Calculated properties

## Ni solute at the Σ3 (112)[1-10] STGB in fcc Cu, on a Cu site at a distance of 2.5 Å from the grain boundary plane, 1 solute atom per 0.63 nm² of boundary
DFT-r2SCAN results
remark: this method missed its lab check
segregation energy from substitutional solution in bulk copper (negative when the solute is bound): 0.05 eV